strontium zirconium nitride (SrZrN2) (R-3m, rhombohedral) (temperature: 300) was studied in Boltzmann equation in PET-MAD, on a structure that the potential relaxed and DFT didn't, where its coherence (tunnelling) conductivity normalised to total κ_L at 300 K (BTE, MLIP force constants) equals 4.92 %, its Γ_4ph/Γ_total of heat-carrying modes (300 K, BTE, ML potential) equals 17.2 %, its Λ_50 at 300 K (phonon BTE, MLIP) equals 11.2 nm, its aa component of the lattice thermal conductivity tensor at 300 K (phonon Boltzmann equation, ML interatomic potential) equals 6.81 W/(m K), its MLIP-BTE κ_l ∥ b at 300 K equals 6.81 W/(m K) and its lattice contribution to the c-axis thermal conductivity at 300 K from Boltzmann transport theory with a machine learning potential (MLP) equals 6.07 W/(m K).
MgSb2O6 (P42/mnm) (gap: HSE06, wavelength: 589, thickness: 500) was studied in r2SCAN with independent particles and HSE06's gap, where absorption reaches 1 per μm (remark: 0.77 eV above the gap), where its photon energy at which the absorption coefficient reaches 1 μm⁻¹ equals 3.97 eV.
Within r2SCAN, with a core hole, Na2Zn3Al intermetallic (R-3m, rhombohedral) is found to have a site-averaged aluminum 2p3/2 XPS binding energy calculated with a core hole of 72.18 eV and a range of Al 2p3/2 core-level binding energies across sites of 0.00 eV.
Within DD-r2SCANH with spin-orbit coupling, Ba4Nb2O9 (P63/m) is found to have an E_g^dir − E_g (DD-r2SCANH) of 0.00 eV.
scandium aluminum oxide (Sc3AlO) (Pm-3m, cubic) was studied in PBEsol, where its electron-phonon-coupling-weighted log-average phonon energy equals 25.8 meV and its electron–phonon coupling constant times mean square phonon energy equals 309 meV².
ZnGaAsS (R3m, rhombohedral) was studied in HSE06+D3, where its calculated direct gap E_g^dir equals 2.04 eV, its mass per unit volume equals 4.85 g/cm³ and its energy relative to the most stable decomposition products equals 42 meV atom⁻¹.
The (001) surface of Ba2Cd3Bi4 (Cmce) was studied in r²SCAN, where its workfunction equals 3.66 eV.
Within r²SCAN, Pd4Au3 (C2/m) is found to have a V/N of 16.0 Å³ per atom.